Q: What does PBEsol give for Ba4Zn2PNAs2 (Pm) (-0.5% biaxial strain in the (001) plane)?
A: The cell volume per atom is 28 A^3/atom.

Q: What does HSE06 give for Cr3Au5 (Cmmm) (2 GPa) (remark: not the ground state)?
A: The density of states within about 0.2 eV of the Fermi energy is 0.278 states/eV per atom, the electron spin polarization in an energy window around EF is -3.41 % and the maximum local spin moment is 4.169 μB.

Q: What does HISS give for Ba2Cd4InSi3 (P-4m2)?
A: The theoretical bandgap is 0.0 eV.

Task: estimate the PBEsol result for Ta4IrZn3 (Pmmm).
Answer: Debye temperature from elastic constants 301.2 K

Task: estimate the SevenNet-0 (machine-learned potential) result for Cu4AlGaO7 (P6_3/mmc).
Answer: bulk modulus B 144 GPa

Measurements on HgS (α (cinnabar), P3121) find a band gap of 2.03 eV (298 K, direct).
Q: What does DSH give for HgS (Pnma)?
A: The theoretical bandgap is 2.9 eV.

Q: What does PBEsol give for NpIn3 (Pm-3m)?
A: The Debye temperature from elastic constants is 246.5 K.

Q: What does PBEsol give for Fe4NiGa2 (R-3m) (+1.5% biaxial strain in the (0001) plane)?
A: The relative change in the (0001) interplanar spacing is -0.778 %.

Q: What does HISS+SOC give for Ti8MnWCo2 (C2/m) (+1.5% shear, axes [100] and [010])?
A: The density of states within about 0.4 eV of the Fermi energy is 0.769 states/eV per atom.

Q: What does HSEsol give for Y3Ru2In (P4/mmm) (+2% uniaxial strain along [100])?
A: The theoretical bandgap is 0.0 eV.

Q: What does PBEsol give for Cd2InSbO6 (R3) (constrained to the Mg2InSbO6 lattice)?
A: The G_VRH is 64.24 GPa, the isotropic Young's modulus in the Voigt–Reuss–Hill (VRH) scheme is 178.4 GPa, the c11 is 403.6 GPa, the c12 is 286.4 GPa and the c13 is 218.3 GPa.

Task: estimate the HSE06 result for NpS2 (P4/nmm).
Answer: net spin moment 1.3 μ_B/atom

Q: What does optB88-vdW give for HfSnSe4 (P-1) (P-1-type order, 50% pairs of dissimilar atoms) (remark: doubtful: it includes the strain energy of another functional's geometry)?
A: The energy relative to the ordered C2/m structure is -14.92 meV per atom.

Q: What does LDA give for Hg4As3P5 (P1) (remark: doubtful: it includes the strain energy of another functional's geometry)?
A: The E_form is 0.0 eV/atom.

Task: estimate the SOGGA11 result for Pb8S5Se3 (C2/m) (C2/m-type order, 46% pairs of dissimilar atoms) (remark: doubtful: it includes the strain energy of another functional's geometry).
Answer: E_form -0.5 eV/atom

Experimentally, ScCo2Sn (Fm-3m) has a saturation moment per atom of 0.255 μB (at 4.2 or 5 K).
Q: What does LDA give for ScCo2Sn (P4/mmm) (P4/mmm order with 67% unlike pairs)?
A: The net spin moment is 0.1 μ_B/atom.